compound & system & functional & remark & average bond length around Sn [Å] & smallest first-neighbour distance around tin [Å] & maximum Sn–ligand bond length [Å] & Sn displacement from the substitutional site [Å] & average bond length of the replaced host atom before doping [Å] & average relative lattice constant change expected on relaxing the supercell [%] \\
\hline
P63mc 4H-SiC with 2.08% Sn occupancy of the C sublattice (1.0×10²¹ cm⁻³) & periodic array of neutral dopants, site beside 4 Si (hexagonal), at the undoped r2SCAN lattice, site symmetry 3m & r2SCAN & not checked against measurements; another form is close in energy, and other methods may prefer it & 2.279 & 2.275 & 2.290 & 0.01 & 1.886 & 0.803 \\